Simulation summary

Pt in place of one Ti atom 2.8 Å below the Si/Ti-terminated C54-TiSi2(131) surface, axes a < b < c by r2SCAN+rVV10 on rescaled rev-vdW-DF2 geometries (remark: the same calculation in rev-vdW-DF2 missed its lab check on pure metals) -> formation energy of substitutional Pt on the Ti site (referenced to the elemental solids) 1.23 eV, segregation energy ΔE_seg referenced to a like site 4.6 Å beneath the surface (negative values favour this site) 0.27 eV
Br on one Ti site 2.2 Å below the TiN(100) surface by rev-vdW-DF2 (remark: this method missed its lab check on pure metals; metastable, as a structure with a displaced host atom lies over 1 eV lower) -> substitution energy of Br for Ti (Br referenced to gas-phase HBr minus ½ H2, Ti to solid Ti) 10.68 eV, segregation energy ΔE_seg referenced to a like site 4.2 Å beneath the surface (negative values favour this site) 0.85 eV